Calculated properties

Q: What does r2SCAN give for the (100) TaCoTe3 surface [#11]?
A: The γ_surf is 0.04 J m-2.

Task: estimate the HSE06 result for Tl3SbS3 [#160].
Answer: computed direct gap E_g^dir 2.26 eV, computed E_g^SOC 1.97 eV, density ρ 6.55 g/cc and energy relative to the most stable decomposition products -4 meV per atom
In the lab, Tl3SbS3 (R3m) shows a band gap of 1.48 eV (direct).

Q: What does r2SCAN+rVV10 give for ordered Sn0.5Ge0.5O2 [#65]?
A: The formation energy from the elements is -1.88 eV atom⁻¹.

Q: What does RPBE give for the (0001) surface of Ca3Cu2Pb2As4 [P-3m1]?
A: The O adsorption energy (RPBE) is 1.768 eV, the energy of adsorption of OOH (GGA-RPBE) is 3.86 eV and the ΔE_O* − ΔE_OOH* from RPBE is -2.09 eV.